DFT results

bare anatase TiO$_{2}$(101), ligand transfer O* + CCl4 → O-CCl3* + Cl*, which hands Cl to a top Ti atom (originally bonded to 5 O), surface area of 1.55 nm² per cell / r2SCAN+rVV10 / length of the newly formed Cl-Ti bond in the product: 2.24 Å / length of the newly formed C-O bond in the product: 1.25 Å